First-principles data

With r2SCAN+rVV10, we obtain for La3Bi7 (space group Cmmm) a density of 9.91 g/cm³, an energy above competing phases of 51 meV/atom, a cohesive energy of 3.77 eV/atom and a states at Fermi level of 0.54 per eV per atom.
With r2SCAN, we obtain for ordered CdSe0.8S0.2 (space group R3m) a density of 5.37 g/cm³, an energy above competing phases of 6 meV/atom and a cohesive energy of 2.61 eV/atom.
Calculations on MgIn2SnO6 (space group R3) with r2SCAN yield a density of 6.51 g/cm³, an energy above competing phases of 19 meV/atom and a cohesive energy of 4.75 eV/atom.
With r2SCAN, we obtain for TiVGeC (space group P-3m1) a density of 6.10 g/cm³, an energy above competing phases of 3 meV/atom, a cohesive energy of 5.93 eV/atom and a states at Fermi level of 0.36 per eV per atom.